crystal; system; method; remark; result
ZrO₂, tetragonal, S.G. P42/nmc, cation sites 3.12% Ca and 3.12% W; relaxed lattice parameters and positions (zero stress), one Zr₃₀CaWO₆₄ SQS, no configurational averaging; r2SCAN+rVV10; -; "effective coordination number of Ca 7.7; mean interatomic distance from Ca to its bonded neighbors 2.344 Å; effective coordination number of Zr 6.6; mean interatomic distance from Zr to its bonded neighbors 2.152 Å; effective coordination number of W 4.1; mean interatomic distance from W to its bonded neighbors 1.824 Å"
tetragonal (P42/nmc) HfO2 with Ca on 6.25% of the cation sites and W on 6.25% of the cation sites; stress-free, one quasi-random Hf28Ca2W2O64 cell; r2SCAN+rVV10; the tetragonal cell is distorted, and is tetragonal only on average; "effective coordination number of Ca 7.4; mean interatomic distance from Ca to its bonded neighbors 2.350 Å; effective coordination number of Hf 6.5; mean interatomic distance from Hf to its bonded neighbors 2.126 Å; effective coordination number of W 5.1; mean interatomic distance from W to its bonded neighbors 1.875 Å"
monoclinic (P21/c) Hf0.5Zr0.5O2 with Ca on 3.12% of the cation sites and W on 3.12% of the cation sites; stress-free, one quasi-random Hf15Zr15CaWO64 cell; r2SCAN+rVV10; -; "effective coordination number of Ca 6.8; mean interatomic distance from Ca to its bonded neighbors 2.285 Å; effective coordination number of Hf 6.7; mean interatomic distance from Hf to its bonded neighbors 2.127 Å; effective coordination number of Zr 6.7; mean interatomic distance from Zr to its bonded neighbors 2.138 Å"
Ca-deficient perovskite CaTiO₃ with 1 Ca-site vacancy and 2 Ca-site Bi per 8 f.u.; lowest in energy of the configurations tested, no applied stress, space group Pm; r2SCAN+rVV10; not checked against measurements; "effective coordination number of Ca 7.7; maximum Ca displacement from the ideal position 0.33 Å; ⟨Ti–X⟩ bond length 1.946 Å; shortest Ti–ligand distance 1.824 Å; effective coordination number of Ti 5.7; maximum Ti displacement from the ideal position 0.16 Å"
tetragonal (P42/nmc) Hf0.75Zr0.25O2 with Ca on 3.12% of the cation sites and compensating vacancies on 1.56% of the O sites; stress-free, one quasi-random Hf23Zr8CaO63 cell; r2SCAN+rVV10; -; "effective coordination number of Ca 6.7; mean interatomic distance from Ca to its bonded neighbors 2.318 Å; effective coordination number of Hf 6.6; mean interatomic distance from Hf to its bonded neighbors 2.137 Å; effective coordination number of Zr 6.6; mean interatomic distance from Zr to its bonded neighbors 2.152 Å"